## AgCoS$_{2}$ (C2/m)
r²SCAN results
average distance from the Ag site to its 2 nearest neighbors: 2.385 Å

## LiAgP$_{2}$ (C2/m)
HSE results
average distance from the Ag site to its 2 nearest neighbors: 2.434 Å

## CaAg$_{2}$P (Cm)
GGA-PBEsol results
average distance from the Ag site to its 2 nearest neighbors: 2.405 Å